- Hf2SrBaO6 (P4/mmm), P = 5 GPa: GGA-PBEsol cell volume per atom 13.7 Å3/atom